{"formula": "α-Al₂O₃ (0001) (hydroxylated, bridging OH: 15.3 nm⁻²)", "case": "intact adsorbed TiF4, coverage 0.73 per nm²", "xc": "r2SCAN on r2SCAN+rVV10 geometries", "ΔE_vac (adsorbate-covered minus adsorbate-free surface) [eV]": 1.15}
{"formula": "OH-terminated α-cristobalite SiO₂(101) bearing 4.9 single Si–OH groups per square nanometer", "case": "adsorbed product of the step O-H* + Si2H6 → O-SiH3* + SiH4, coverage 0.61 per nm²", "xc": "r2SCAN on r2SCAN+rVV10 geometries", "remark": "the product may have lower forms", "ΔE_vac (adsorbate-covered minus adsorbate-free surface) [eV]": -0.19}
{"formula": "Si(100)-2×1 surface saturated with H–Si–Si–OH dimers, all oriented the same way within a row", "case": "intact adsorbed HfCl4, coverage 0.85 per nm²", "xc": "r2SCAN on r2SCAN+rVV10 geometries", "ΔE_vac (adsorbate-covered minus adsorbate-free surface) [eV]": 1.25}
{"formula": "HfO₂ (amorphous, 6.7 surface OH per nm²)", "case": "intact adsorbed EtCOOH, coverage 0.84 per nm²", "xc": "r2SCAN on r2SCAN+rVV10 geometries", "remark": "one small patch, and a learned potential made the glass", "ΔE_vac (adsorbate-covered minus adsorbate-free surface) [eV]": -0.17}